{"compound": "amorphous InGaZnO4 cooled from the melt at 3 K/ps", "system": "Ga atom (neighbours O at 1.84, 1.85, 1.88 and 1.89 Å; nearest metal Zn at 2.98 Å; 3.36 Å from the defect) at interstitial H (charge +1; as a hydroxyl; nearest metals Zn at 2.3 Å, In at 2.7 Å, In at 2.7 Å, In at 2.8 Å and Zn at 3.0 Å)", "method": "HSE06 ΔSCF on r²SCAN geometries", "remark": "not checked against measurements; a learned potential made the glass; without the cell's charged background, about 0.2 eV higher per unit of positive charge", "Ga 2p core-level shift (CLS) from the mean Ga binding energy in the pristine film [eV]": -0.03}
{"compound": "hexagonal La2O3", "system": "vacant La site, total spin moment of 1 μB in the 0 charge state and 0 μB in the -1 charge state, with a metastable structure in the -1 charge state", "method": "r²SCAN", "remark": "the same atoms are lower as another defect; the host also self-traps holes; such energies were too low in their lab check", "vertical photoionization energy for hole emission from charge state 0 [eV]": 1.68}
{"compound": "bare Ru(0001)", "system": "tetrakis(tert-butoxo)hafnium adsorbed on a full inhibitor layer of bis(dimethylamino)dimethylsilane (bound by SiMe2(NMe2)2 → SiC6H17N2* + ½ H2; 1.9 per nm²), less one molecule per cell,, 1.57 nm² cell, gas at 10 Pa", "method": "transition-state theory on rev-vdW-DF2//r²SCAN+rVV10", "remark": "not checked against measurements; with estimated vibrations", "log10 θeq of the intact molecule at 250 °C, neglecting reactions": -6.4}
{"compound": "Ti-terminated rock-salt TiN(111) barrier layer of 7 atomic planes between fcc Ir(111) leads", "system": "bottom-to-top order, 16:13:16 commensurate interface supercell (surface cells per layer), max. strain 0.5%, layer-to-layer twist of close-packed rows 14°, then 14°, top electrode twinned with respect to the bottom one", "method": "PBEsol + Landauer transport", "remark": "the same calculation in r2SCAN missed its lab check on sharp joins of pure metals; an idealized interface", "area-specific resistance [fΩ m²]": 1.76, "mean electron reflectivity [%]": 77.0, "Landauer G/A [×10¹⁵ S/m²]": 0.4380}
{"compound": "freestanding ZrO2 membrane with (001) faces and 8 cation layers, derived from the antipolar orthorhombic Pbca polymorph", "system": "indexed with a = 10.1 Å, b = 5.3 Å, c = 5.1 Å, no adsorbates", "method": "r²SCAN on r²SCAN+rVV10 geometries", "remark": "not checked against measurements", "surface energy (mean of both faces) [J m-2]": 1.78, "relative energy with the bulk monoclinic (P21/c) phase set to zero [meV per cation]": 408.0, "total energy of the corresponding bulk phase relative to the bulk m-phase (P21/c) [meV per cation]": 39.8, "size of the vacuum-level shift from one face to the other [eV]": 0.00}
{"compound": "a-MoO3 with 4.1 OH/nm² (Mo native oxide model)", "system": "inhibitor layer of acetic acid (bound by AcOH + OH* → C2H3O2* + H2O), 1.46 nm² supercell", "method": "HSE06-D3(BJ)//r²SCAN+rVV10", "remark": "r2SCAN+rVV10 missed its lab check on layers' densities and losses; one patch of a glass that a learned potential made", "incremental reaction energy per molecule from 0 to 0.7 molecules per nm² [eV]": -0.12, "incremental reaction energy per molecule from 0.7 to 1.4 molecules per nm² [eV]": 0.13, "incremental reaction energy per molecule from 1.4 to 2 molecules per nm² [eV]": 0.51, "incremental reaction energy per molecule from 2 to 2.7 molecules per nm² [eV]": 0.82, "incremental reaction energy per molecule from 2.7 to 3.4 molecules per nm² [eV]": -0.27}
{"compound": "a free-standing (100) film of 6 cation layers cut from non-polar orthorhombic (Pbcn) Hf0.5Zr0.5O2", "system": "indexed on a 4.9 × 5.7 × 5.2 Å cell, Hf and Zr in alternate planes, at -1.5% biaxial strain, bare", "method": "r²SCAN+rVV10", "remark": "not checked against measurements; it may have no barrier to the lower form; only metastable", "avg. O bond length (O CN = 2, lower-E_vac side) [angstrom]": 1.97, "mean Bader charge on O atoms coordinated by 2 cations on the lower-vacuum-level face [e]": -1.20, "avg. O bond length (O CN = 3, lower-E_vac side) [angstrom]": 2.18, "mean Bader charge on O atoms coordinated by 3 cations on the lower-vacuum-level face [e]": -1.37, "avg. O bond length (O CN = 4, lower-E_vac side) [angstrom]": 2.29, "mean Bader charge on O atoms coordinated by 4 cations on the lower-vacuum-level face [e]": -1.39}
{"compound": "reaction Ru(Me-amd)(CO)* → Ru(CO)* + Me-amd* on Al-terminated RuAl(100)", "system": "Me-amd: N,N'-dimethylacetamidinate", "method": "harmonic transition-state theory on rev-vdW-DF2", "remark": "this method missed its lab check on barriers; a lower minimum than the products' lies just after the saddle", "base-10 logarithm of the per-site reverse rate constant in s⁻¹ at 300 °C and unit coverages": 5.0}
{"compound": "bcc Mo", "system": "Sn–vacancy pair moving on the Mo sublattice, path: the lowest for long-range travel", "method": "PBEsol", "remark": "this method missed its lab check", "lowest principal value of the migration dipole tensor, P_saddle − ⟨P_ground⟩ with the ground state averaged over its orientations (positive when it dilates the lattice) [eV]": -3.6, "intermediate principal component of the activation elastic dipole, saddle point minus orientation-averaged ground state (positive if it expands the crystal) [eV]": 0.7, "ΔP_max, largest principal elastic dipole of the transition state after subtracting the orientation-averaged ground-state dipole (positive for dilatation of the crystal) [eV]": 3.9}
{"compound": "H-passivated Si(100)-(2×1), each dimer atom bonded to one H", "system": "reaction Si-H* + Hf(NEtMe)4 → Si-NEtMe* + HfH(NEtMe)3 (ligand's swap with surface hydrogen), 1.18 nm² surface cell", "method": "ωB97M-V//r²SCAN+rVV10", "remark": "not checked against measurements", "ΔE_ads before reaction (negative if bound) [eV]": -1.01, "energy of reaction between isolated reactants and isolated products [eV]": 0.31, "reaction energy excluding product desorption (separated reactants to adsorbed products) [eV]": -0.77, "ΔE_des of the gaseous product [eV]": 1.08}
{"compound": "a-SiO2 (4.1 OH/nm²)", "system": "reaction O-H* + RuCp2 → O-Ru(C5H5)* + CpH (RuCp2 = bis(cyclopentadienyl)ruthenium) at a full inhibitor layer of trimethoxy(propyl)silane (bound by Si(nPr)(OMe)3 + H* → SiC5H13O2* + CH4O; 2.8 per nm²), 1.45 nm² supercell", "method": "rev-vdW-DF2//r²SCAN+rVV10", "remark": "not checked against measurements; from a constrained structure, not a true saddle; one patch of a glass that a learned potential made; the slab has a lower form", "ΔE‡ relative to the separated reactants [eV]": 5.22, "barrier height measured from the adsorbed state [eV]": 5.70, "ΔETS, inhibited minus uninhibited surface, each at its best site [eV]": 4.57}
{"compound": "7-cation-layer unsupported (100) slab of polar Pmn2_1 HfO2", "system": "indexed with a = 3.4 Å, b = 5.1 Å, c = 3.8 Å, no adsorbates", "method": "r²SCAN+rVV10", "remark": "the same calculation in HSE06 missed its lab check; it may have no barrier to the lower form; only metastable; the k-mesh can miss a band edge", "ionisation energy from the bulk band edge (mean of both faces) [eV]": 5.72}
{"compound": "AlN(0001), with NH2 on three in four of the top Al atoms and NH3 on the rest", "system": "band of the scissor of NH2 bonded to Al (the higher in wavenumber of 2 such; 2 modes per cell), 1.0 nm² cell", "method": "PBEsol", "remark": "not checked against measurements; the slab has an unscreened polarization field; rough, from few k-points", "infrared intensity per cell, sum of the two in-plane polarizations [km/mol]": 44}
{"compound": "B3 AlAs", "system": "As-on-Al antisite, lowest-energy configuration for each charge state", "method": "HSE06", "remark": "not checked against measurements", "diagonal component of the isotropic elastic dipole tensor, P11 = P22 = P33 (charge state +2, EF at VBM, positive for lattice expansion) [eV]": 1.2}
{"compound": "the reaction SiN(C(CH3)(NCH(CH3)2))(CH(CH3)2)* → iPr-amd* + Si* on Co(0001)", "system": "iPr-amd: N,N'-diisopropylacetamidinate", "method": "optB88-vdW//rev-vdW-DF2", "remark": "the same calculation in rev-vdW-DF2 missed its lab check; the barrier may be far too high, as the path may not begin at the reactant's lowest pose", "ETS − EIS, with the adsorbed reactant as initial state [eV]": 0.57}
{"compound": "cubic Al", "space_group": "Fm-3m, cubic", "system": "free-standing (111) slab, 0.69 nm thick,, 3 atomic planes, ordered array of 7.3 Cl adatoms per nm² on the upper surface, at 300 K, current flow in the [1-21] direction", "method": "PBEsol on rescaled r²SCAN geometries", "remark": "not checked against measurements; partly reconstructed from the ideal cut; the adsorbed atoms are so close that they probably repel and overlap", "G_ball/W (ΔEF = -0.2 eV) [G₀/nm]": 12.2, "G_ball/W (ΔEF = -0.1 eV) [G₀/nm]": 12.6, "G_ball/W (ΔEF = +0.1 eV) [G₀/nm]": 13.8, "G_ball/W (ΔEF = +0.2 eV) [G₀/nm]": 13.9}